{"formula": "AgAl(100) slab", "sg": "#10", "case": "13.5 Å film", "xc": "DFT-PBE", "electronic DOS in a window of about ±0.2 eV centered on the Fermi energy [states/eV per atom]": 0.339}
{"formula": "AuReO₄", "sg": "#88", "xc": "LAK", "calculated energy band gap [eV]": 1.2}
{"formula": "WP(100) slab", "sg": "#109", "case": "6.4 Å film", "xc": "DFT-PBEsol", "WF [eV]": 5.0}
{"formula": "NbMo2", "sg": "Fmmm", "case": "(100) surface, 4.8 Å film", "xc": "DFT-PBE", "γ_surf [J m-2]": 3.1}